Crystal	Functional	Remark	n-SBH [eV]	p-SBH [eV]
Pbam Y4C5(010)/F-43m BN(110) Schottky contact	r2SCAN+rVV10 with HSE06 band edges	this method failed a lab check: a barrier's change between two metals on one substrate	2.85	2.94